At the r2SCAN level, zinc at a coherent Σ3 (111)[1-10] twin boundary in face-centered cubic copper (replacing Cu, 1.51 solute atoms per nm²) (remark: the solute's site lies off the boundary plane) shows a minimum Zn-Cu distance of 2.54 Å, a net atomic charge of the Zn solute from Bader analysis of 0.24 e and a grain boundary expansion relative to the clean boundary, measured along the boundary normal of 0.01 Å.